## Sn2S3Se (P2/m)
PET-OMAD-S+D3(BJ) (machine-learned potential) results
ΔEf: -0.53 eV atom⁻¹